DFT results

1. ThCo2Sn2(100) surface (space group P4/nmm), 6.6 Å film: DFT-PBEsol surface energy per unit area 1.47 J m⁻²
2. Pb5S2Se3 (space group C2/m), (110) surface, 16.4 Å film: DFT (LDA) (remark: doubtful: it includes the strain energy of another functional's geometry) surface energy per unit area 0.58 J m⁻²
3. NiSi2 (space group Fm-3m), (111) surface, 15.7 Å film: DFT-PBEsol (remark: doubtful: it includes the strain energy of another functional's geometry) surface energy per unit area 1.23 J m⁻²
4. Mo2Co(101) surface (space group I4/mcm), 7.4 Å film: DFT-PBE (remark: doubtful: it includes the strain energy of another functional's geometry) surface energy per unit area 3.02 J m⁻²
5. potassium (K) (space group Im-3m), (110) face, 3.7 Å film: vdW-DF2 surface energy per unit area 0.17 J m⁻²; vs measured: K (Im-3m): mean surface energy 0.12 J/m²
6. Ru5Pt(010) surface (space group Pmmn), 6.4 Å film: DFT-r2SCAN surface energy per unit area 3.09 J m⁻²
7. cuprite (cuprous oxide), (111) face, 7.3 Å film: DFT (LDA) (remark: doubtful: it includes the strain energy of another functional's geometry) surface energy per unit area 1.09 J m⁻²
8. α-molybdenum diboride(11-20) surface (space group P6/mmm), 9.1 Å film: DFT-PBEsol surface energy per unit area 2.51 J m⁻²
9. Li2AgSn2 (space group I41/amd), (001) surface, 19.8 Å film: DFT-PBEsol surface energy per unit area 1.10 J m⁻²
10. B1 calcium selenide(110) surface, 6.2 Å film: DFT-PBEsol surface energy per unit area 0.94 J m⁻²
11. α-tantalum(001) surface, 6.6 Å film: SevenNet-0 (machine-learned potential) surface energy per unit area 2.73 J m⁻²; vs measured: Ta (Im-3m): mean surface energy 2.5 J/m² (at the melting point)
12. Mg6SiGe2(001) surface (space group Immm), 6.7 Å film: DFT-PBE (remark: doubtful: it includes the strain energy of another functional's geometry) surface energy per unit area 0.91 J m⁻²